DFT results

amorphous In-Ga-Zn-O (In:Ga:Zn = 2:3:1), O atom (neighbours Ga at 1.91 Å (which has 4 O), Ga at 2.12 Å (4 O), In at 2.15 Å (5 O), In at 2.57 Å (6 O); 2.4 Å from the defect) at an O vacancy (charge 0; the missing O was bonded to 2 In and 2 Ga; nearest metals In at 1.9 Å, Ga at 1.9 Å, Ga at 2.4 Å, In at 2.4 Å and In at 3.6 Å), 1 eV broadening, energy scale calibrated to ZnO's measured peak; r²SCAN with a full core hole (remark: not checked against measurements; a learned potential made the glass); O K-edge XANES peak height (absolute cross section, peak 1 of 3): 1.24 Mb; O K-edge XAS peak cross-section (peak 2 of 3): 0.90 Mb; σ_peak (O K-edge XAS, peak 3 of 3): 0.70 Mb
amorphous In-Ga oxide (In:Ga = 1:5), O atom (neighbours Ga at 1.85 Å (which has 4 O), Ga at 1.90 Å (5 O), In at 2.10 Å (6 O); 2.37 Å from the defect) at an O vacancy (charge +2; the missing O was bonded to 1 In and 2 Ga; nearest metals In at 2.3 Å, Ga at 2.5 Å, Ga at 2.9 Å, Ga at 3.1 Å and Ga at 3.3 Å), 1 eV broadening, energy scale calibrated to ZnO's measured peak; r²SCAN with a full core hole (remark: not checked against measurements; a learned potential made the glass; includes a lasting rearrangement of the glass); O K-edge XANES peak height (absolute cross section, peak 1 of 5): 0.82 Mb; O K-edge XAS peak cross-section (peak 2 of 5): 0.80 Mb; σ_peak (O K-edge XAS, peak 3 of 5): 0.86 Mb; oxygen K-edge X-ray absorption cross section at peak 4 of 5: 0.62 Mb; oxygen K-edge X-ray absorption cross section at peak 5 of 5: 0.57 Mb
amorphous gallium zinc oxide with an atomic Ga:Zn ratio of 1:5, O atom (neighbours Zn at 1.92 Å (which has 4 O), Ga at 1.96 Å (5 O), Zn at 2.05 Å (4 O), Zn at 2.11 Å (4 O)), defect-free, quenched sample 6, 1 eV broadening, energy scale calibrated to ZnO's measured peak; LAK with a full core hole on r²SCAN geometries (remark: not checked against measurements; a learned potential made the glass); O K-edge XANES peak height (absolute cross section, peak 1 of 4): 1.02 Mb; O K-edge XAS peak cross-section (peak 2 of 4): 0.77 Mb; σ_peak (O K-edge XAS, peak 3 of 4): 0.31 Mb; oxygen K-edge X-ray absorption cross section at peak 4 of 4: 0.42 Mb
amorphous In-Ga-Zn-O (In:Ga:Zn = 3:2:1), O atom (neighbours Ga at 1.90 Å (which has 5 O), Zn at 1.99 Å (5 O), In at 2.10 Å (6 O); 2.47 Å from the defect) at an O vacancy (charge 0; the missing O was bonded to 1 In and 2 Ga; nearest metals Ga at 1.5 Å, Ga at 1.7 Å, In at 2.7 Å, Ga at 3.3 Å and Zn at 3.6 Å), 1 eV broadening, energy scale calibrated to ZnO's measured peak; LAK with a full core hole on r²SCAN geometries (remark: not checked against measurements; a learned potential made the glass); O K-edge XANES peak height (absolute cross section, peak 1 of 2): 1.14 Mb; O K-edge XAS peak cross-section (peak 2 of 2): 0.71 Mb
amorphous indium gallium oxide with an atomic In:Ga ratio of 2:1, O atom (neighbours Ga at 1.94 Å (which has 5 O), Ga at 2.07 Å (5 O), In at 2.08 Å (5 O), In at 2.36 Å (6 O)), defect-free, quenched sample 4, 1 eV broadening, energy scale calibrated to ZnO's measured peak; r²SCAN with half a core hole (remark: not checked against measurements; a learned potential made the glass); O K-edge XANES peak height (absolute cross section, peak 1 of 3): 0.98 Mb; O K-edge XAS peak cross-section (peak 2 of 3): 0.77 Mb; σ_peak (O K-edge XAS, peak 3 of 3): 1.16 Mb
amorphous gallium zinc oxide with an atomic Ga:Zn ratio of 1:1, O atom (of a hydroxyl; neighbours Ga at 1.88 Å (which has 4 O), Zn at 1.94 Å (4 O); H at 0.981 Å; 0.98 Å from the defect) at interstitial H (charge +1; as a hydroxyl; nearest metals Zn at 2.3 Å, Zn at 2.3 Å, Ga at 2.4 Å, Zn at 2.5 Å and Ga at 3.0 Å), 1 eV broadening, energy scale calibrated to ZnO's measured peak; r²SCAN with a full core hole (remark: not checked against measurements; a learned potential made the glass); O K-edge XANES peak height (absolute cross section, peak 1 of 2): 1.48 Mb; O K-edge XAS peak cross-section (peak 2 of 2): 0.39 Mb
amorphous indium zinc oxide with an atomic In:Zn ratio of 1:2, O atom (neighbours Zn at 1.90 Å (which has 4 O), Zn at 1.98 Å (4 O), Zn at 2.22 Å (4 O), In at 2.32 Å (6 O)), defect-free, quenched sample 7, 1 eV broadening, energy scale calibrated to ZnO's measured peak; r²SCAN with a full core hole (remark: not checked against measurements; a learned potential made the glass); O K-edge XANES peak height (absolute cross section, peak 1 of 3): 1.23 Mb; O K-edge XAS peak cross-section (peak 2 of 3): 0.57 Mb; σ_peak (O K-edge XAS, peak 3 of 3): 0.46 Mb
amorphous Ga2O3, O atom (neighbours Ga at 1.84 Å (which has 4 O), Ga at 1.88 Å (5 O), Ga at 1.89 Å (4 O)), defect-free, quenched sample 5, 1 eV broadening, energy scale calibrated to ZnO's measured peak; r²SCAN with half a core hole (remark: not checked against measurements; a learned potential made the glass); O K-edge XANES peak height (absolute cross section, peak 1 of 3): 1.09 Mb; O K-edge XAS peak cross-section (peak 2 of 3): 1.52 Mb; σ_peak (O K-edge XAS, peak 3 of 3): 0.46 Mb